Relaxed structures from a DFT study of the gas-phase reaction Ru(C2H5)Cp(CO)2 + Si(OH)3(Si(OH)3) → Ru(Si(OH)3)Cp(CO)2 + Si(OH)3(CH2CH3); second reactant: a molecular model of an oxygen vacancy, surface modeled: silica

They can include metastable forms and fragments. Learned potentials proposed many of the starting structures.

A free molecule (7 C, 8 H, 5 O, 1 Ru and 1 Si atoms, singlet), relaxed in ωB97X-D3(BJ):
22
pbc="F F F"
Ru -0.685 0.16 -0.272
C -1.909 0.937 1.47
H -2.95 0.663 1.638
C -1.45 2.051 0.724
H -2.073 2.789 0.22
C -0.011 2.034 0.743
H 0.649 2.762 0.274
C 0.407 0.922 1.531
H 1.436 0.649 1.757
C -0.761 0.221 1.957
H -0.772 -0.679 2.57
C -1.552 -1.433 -0.696
O -2.071 -2.426 -0.95
C -0.56 0.643 -2.073
O -0.469 0.967 -3.17
O 2.627 -0.099 -0.72
H 3.026 -0.066 -1.596
Si 1.271 -1.049 -0.621
O 1.467 -2.033 0.699
H 2.311 -2.499 0.727
O 1.385 -1.941 -2.02
H 0.683 -2.574 -2.194

A free molecule (2 C, 8 H, 3 O and 1 Si atoms, singlet), relaxed in ωB97X-D3(BJ):
14
pbc="F F F"
C 0.006 -0.392 -1.844
H 0.698 0.436 -2.063
H -1.018 0.006 -1.938
H 0.14 -1.154 -2.628
C 0.258 -0.964 -0.443
H 1.28 -1.373 -0.366
H -0.419 -1.811 -0.236
Si 0.056 0.293 0.901
O 0.358 -0.494 2.312
H 0.504 0.05 3.092
O 1.089 1.56 0.727
H 0.682 2.41 0.532
O -1.439 0.999 0.89
H -2.197 0.434 1.065

The products' complex (9 C, 16 H, 8 O, 1 Ru and 2 Si atoms, singlet), relaxed in ωB97X-D3(BJ):
36
pbc="F F F"
Ru -1.376 -1.901 0.946
C 0.866 3.256 -2.725
H 1.5 3.161 -3.624
H -0.175 3.289 -3.093
C 1.202 4.537 -1.951
H 1.082 5.436 -2.576
H 0.55 4.647 -1.071
H 2.242 4.52 -1.586
C -0.78 -1.15 2.974
H 0.251 -0.938 3.249
C -1.451 -2.399 3.124
H -1.013 -3.307 3.537
C -2.807 -2.235 2.674
H -3.579 -3.003 2.677
C -2.956 -0.9 2.222
H -3.865 -0.459 1.812
C -1.697 -0.226 2.388
H -1.492 0.817 2.151
C -1.211 -3.608 0.193
O -1.113 -4.663 -0.24
C -1.697 -1.15 -0.723
O -1.916 -0.684 -1.753
O 2.618 1.471 -1.188
H 3.244 1.146 -1.843
Si 1.066 1.723 -1.709
O 0.742 0.361 -2.608
H -0.179 0.226 -2.863
O 0.117 1.842 -0.391
H 0.341 1.177 0.29
Si 0.902 -1.727 0.493
O 1.707 -2.861 1.39
H 2.563 -3.123 1.034
O 1.386 -0.19 0.966
H 2.199 0.13 0.548
O 1.468 -1.955 -1.039
H 1.261 -1.257 -1.684

The reactants' complex (9 C, 16 H, 8 O, 1 Ru and 2 Si atoms, singlet), relaxed in ωB97X-D3(BJ):
36
pbc="F F F"
Ru -1.409 -0.18 -1.453
C 0.706 -0.329 -1.258
H 1.197 0.605 -1.574
H 0.888 -0.438 -0.177
C 1.325 -1.51 -2.006
H 0.878 -2.471 -1.706
H 1.194 -1.418 -3.097
H 2.413 -1.592 -1.819
C -3.251 -1.471 -1.597
H -3.915 -1.463 -2.46
C -2.097 -2.316 -1.428
H -1.751 -3.077 -2.125
C -1.534 -2.022 -0.152
H -0.639 -2.467 0.279
C -2.295 -0.986 0.451
H -2.095 -0.548 1.426
C -3.372 -0.654 -0.445
H -4.146 0.092 -0.268
C -1.119 0.17 -3.26
O -0.945 0.365 -4.377
C -1.252 1.622 -1.018
O -1.176 2.732 -0.731
O 1.291 0.809 4.226
H 1.987 1.466 4.361
Si 0.765 0.705 2.667
O 0.367 -0.881 2.442
H 0.888 -1.502 2.962
O -0.597 1.588 2.386
H -1.307 1.539 3.034
Si 2.394 1.661 1.312
O 3.281 2.427 2.476
H 4.105 2.849 2.21
O 3.431 0.656 0.532
H 3.124 0.334 -0.323
O 1.778 2.68 0.184
H 0.89 3.027 0.327
